r2SCAN+rVV10 run on otherwise H-covered Si(001)-2×1, band of the wag of SiH2 bonded to two Si (mixed with the bend of SiH bonded to Cl and two Si; one mode per cell) at the reacting site before the step Cl* + H* → HCl(g) (with both atoms from the first of two neighbouring top atoms that aren't dimerised (SiH-Cl and SiH-H); each site atom also has an outer H), 2.4 nm² cell (remark: not checked against measurements) finished: infrared intensity (per cell, field normal to the surface) = 0.0 km/mol
GGA-PBEsol run on (101) surface of α-cristobalite SiO2 with 4.9 Q³ silanols/nm², band of the symmetric C-H stretch of CH3 bonded to O (3 modes per cell) at the reacting site before the step O-Hf(OMe)3* + H2O → O-Hf(OH)(OMe)2* + MeOH (earlier: Hf(OMe)4 monomer binds at O-H and loses OMe as MeOH), 1.6 nm² per periodic cell (remark: not checked against measurements) finished: infrared intensity (per cell, field normal to the surface) = 92 km/mol
GGA-PBEsol run on bare (0001)-oriented β-Si3N4 surface, band of the rock of CH3 bonded to N (the 2nd highest in wavenumber of 3 such; 2 modes per cell) at the reacting site after the step SiMe3(NMe2) → SiMe3* + NMe2*, 1.5 nm² per periodic cell (remark: not checked against measurements; the product may have lower forms; rough, from few k-points) finished: infrared intensity (per cell, summed over both in-plane directions) = 7.9 km/mol
rev-vdW-DF2 run on amorphous InGaZnO4 with 6.9 OH/nm², band of the O-H stretch of weakly hydrogen-bonded OH bonded to two Zn (one mode per cell) at the reacting site after the step O-H* + SiH3(NiPr2) → O-SiH3* + HNiPr2, 1.2 nm² per periodic cell (remark: not checked against measurements; one small patch, and a learned potential made the glass; the product may have lower forms) finished: infrared intensity (per cell, field normal to the surface) = 16 km/mol